Simulation summary

With PBEsol, we obtain for Cs<sub>2</sub>LiMnI<sub>6</sub> (P-3m1) a DOS within ~0.2 eV of E<sub>F</sub> of 0.255 states/eV per atom, a spin polarisation of the electronic states near the Fermi level of 99.99 % and a largest local spin magnetic moment μ<sub>spin</sub> of 3.831 μB. Calculations on PtAuO<sub>2</sub> (P2/m) (-1% [001] uniaxial strain) with HSE06 yield a DOS within ~0.2 eV of E<sub>F</sub> of 0.085 states/eV per atom. Calculations on CoRuP<sub>2</sub> (P2<sub>1</sub>/m) (uniaxially strained by +1% along [010], zero transverse strain) with vdW-DF2 yield a DOS within ~0.2 eV of E<sub>F</sub> of 0.332 states/eV per atom. With r2SCAN, we obtain for CrRh2Te4 (C2/m) (-1% biaxial strain in the (100) plane) a DOS within ~0.2 eV of E<sub>F</sub> of 0.447 states/eV per atom, a spin polarisation of the electronic states near the Fermi level of 9.75 % and a largest local spin magnetic moment μ<sub>spin</sub> of 3.431 μB.